Simulation summary

two-atom system of uncharged K and Hf in free space, putative electronic ground state by scalar-relativistic r2SCAN => E_HOMO at R = 0.7 Å -4.44 eV, E_HOMO at R = 0.8 Å -4.13 eV, E_HOMO at R = 0.9 Å -3.85 eV, E_HOMO at R = 1 Å -4.00 eV, E_HOMO at R = 1.1 Å -3.47 eV, E_HOMO at R = 1.2 Å -3.41 eV
hydroxylated (-111)-oriented monoclinic HfO2 surface with 2.3 × 10¹⁴ terminal and 2.3 × 10¹⁴ bridging OH per cm², band of the antisymmetric C-F stretch of CF bonded to C and two F (mixed with the skeletal bend at C bonded to C and three F; the lower in wavenumber of 2 such; one mode per cell) at the reacting site after the step OH* + CF3COOH → O2CCF3* + H2O, in-plane cell area of 1.3 nm² by r2SCAN+rVV10 (remark: such values missed their lab check in r2SCAN+rVV10; the product may have lower forms) => harmonic vibrational frequency 1133 cm-1, harmonic vibrational frequency upon H-to-D isotopic substitution 1132 cm-1
one lithium atom on an unsupported 1T-SnS2 monolayer with two sulfur vacancies, one on each side, at the closest possible distance, transition state for permeation through the layer by r2SCAN+rVV10 => deformation energy of the sheet 1.72 eV
the reaction CNH2* → NH2* + C* on Mo(321) by harmonic transition-state theory on r2SCAN+rVV10//rev-vdW-DF2 (remark: the same calculation in rev-vdW-DF2 missed its lab check on barriers) => log10(kf/s⁻¹) at 200 °C 4.5, log10(kf/s⁻¹) at 300 °C 6.1, log10(kf/s⁻¹) at 400 °C 7.2, log₁₀(k_−1/s⁻¹), reverse step, per site with θ = 1 for each reacting adsorbate, T = 300 °C -5.4
Ge(100)-(2×1), with one Cl on each dimer atom, etch step (*Ge)2(*GeCl)GeCl + H2O(g) + H2O(g) → (*Ge)2(*GeCl)Ge(OH) + HCl(g) + H2O(g) (H2O replacing Cl, with a second H2O as the proton's relay), 1.28 nm² cell by RPBE//r2SCAN+rVV10 (remark: r2SCAN+rVV10 missed its lab check on barriers; a higher saddle may lie on the way; a lower path may exist; the saddle may be that of another motion) => ΔE‡ relative to the adsorbed reactants 0.59 eV, E(TS) − E(separated reactants) 0.79 eV, energy barrier for the reverse reaction, starting from an intermediate 0.13 eV, effective barrier (largest energy rise from an earlier to a later state along the pathway, including desorption) 0.79 eV
the gas-phase dissociative ionization e⁻ + nOctSH → CH3CH2CH2CH2CH2CH2CH2 + CH2SH⁺ + 2 e⁻, parent molecule: 1-octanethiol by r2SCAN-D4//ωB97X-D3(BJ) (remark: not checked against measurements) => Eth (thermochemical, 0 K) 10.86 eV
dangling bond of C3≡Si• type near the SiO2 interface with both polar faces of 4H-SiC (model 2), 0.8 Å deep in 4H-SiC, interface 1, Si-face (0001) 4H-SiC/SiO2 by HSE06 (remark: one site in one model; this method failed its lab check) => E_opt(+1 → 0) above EV of 4H-SiC 2.80 eV, E_rel (q: +1 → 0, after the vertical transition) 1.03 eV, E_opt(0 → +1) above EV of 4H-SiC 0.72 eV, E_rel (q: 0 → +1, after the vertical transition) 1.05 eV, 1D configuration coordinate offset ΔQ, charge states +1/0 2.3 amu^½ Å
gas-phase reaction Sn(OH)3⁻ → Sn(OH)2⁻ + OH by ωB97M-V//ωB97X-D3(BJ) (remark: not checked against measurements) => dissociation energy (T = 0 K) 4.25 eV